First-principles data

## Cd4Zn2S3Se3 (#156), neutral V_Se center (next to 1 Cd and 3 Zn), 36 atoms per supercell, pure elements as reference
PBE results
remark: doubtful: it includes the strain energy of another functional's geometry
defect formation enthalpy ΔH_f: 3.02 eV

## MnFe5 (#164)
PET-OMat-S (machine-learned potential) results
G_Hill: 82.45 GPa
VRH-averaged elastic modulus E: 208.1 GPa
second-order elastic constant C11: 272.6 GPa
second-order elastic constant C12: 92.19 GPa
second-order elastic constant C13: 73.52 GPa
second-order elastic constant C33: 288.1 GPa

## GaAlAsSb(010) surface (#8), slab thickness = 8.4 Å
HSE06@PBE results
calculated E_g^dir: 1.751 eV

## 3C-silicon carbide(110) surface, 9.3 Å slab, dangling bonds saturated with H
LDA results
remark: doubtful: it includes the strain energy of another functional's geometry
surface energy γ relative to the bulk crystal and gas-phase H2: -0.182 J/m2